At the DFT-r2SCAN level, the (010) surface of ScZrGa2Ge2 (space group Amm2) (5.8 Å film) shows a work function Φ of 3.83 eV.

According to DFT-PBE, the (10-10) surface of NbC (space group P63/mmc) (16.2 Å film) has a work function Φ of 3.53 eV. In experiments on NbC (Fm-3m), the work function is 4.02 eV (298 K).

At the DFT-PBEsol level, the (10-10) surface of HfZr2N3 (space group P-3m1) (8.3 Å film) shows a work function Φ of 3.81 eV.

At the DFT-HSE06 level, the RuPdSi2 (001) surface (space group P21) (9.4 Å film) shows a work function Φ of 4.98 eV.

According to DFT-PBEsol, the (110) surface of NiAg3 (space group P4/mmm) (6.0 Å film) has a work function Φ of 4.61 eV.

At the DFT-r2SCAN level, the (0001) surface of rhombohedral Bi (space group R-3m) (7.8 Å film) shows a work function Φ of 4.20 eV. When Bi (R-3m) is measured, the work function is 4.4 eV (average of many determinations).

At the DFT-PBE level, the rock-salt hafnium nitride (110) surface (6.4 Å film) shows a work function Φ of 3.52 eV. When HfN (Fm-3m) is measured, the work function is 3.7 eV.

According to DFT-PBEsol, the AuAg3 (0001) surface (space group P63/mmc) (4.7 Å film) has a work function Φ of 4.93 eV.